Computed values

At the transition-state theory on PBEsol with r²SCAN+rVV10's prefactor level, a stepped Cu(100) surface with a single Rh adatom at a close-packed step (remark: the same calculation in r2SCAN+rVV10 missed its lab check on barriers; the adatom is metastable, as it's lower once it enters or rearranges the surface) shows an interlayer mass-transport rate per path, hopping mechanism, downward, at 25 °C of 2.2e-16 s⁻¹, an interlayer mass-transport rate per path, hopping mechanism, downward, at 100 °C of 1.1e-10 s⁻¹, an interlayer mass-transport rate per path, hopping mechanism, downward, at 250 °C of 0.00034 s⁻¹ and an interlayer mass-transport rate per path, hopping mechanism, downward, at 400 °C of 1.3 s⁻¹. According to transition-state theory on r²SCAN+rVV10 with PBEsol's prefactor, a single Ru adatom at a type-A step edge (square microfacet) of Ru(0001) with every third edge atom replaced by Ta (remark: this method missed its lab check on barriers; the program warned about an electronic state; the slab's magnetism may be an artefact; the added element's arrangement is assumed) has an interlayer mass-transport rate per path, hopping mechanism, downward, at 25 °C of 1.5e-05 s⁻¹, an interlayer mass-transport rate per path, hopping mechanism, downward, at 100 °C of 0.046 s⁻¹, an interlayer mass-transport rate per path, hopping mechanism, downward, at 250 °C of 440 s⁻¹ and an interlayer mass-transport rate per path, hopping mechanism, downward, at 400 °C of 71000 s⁻¹.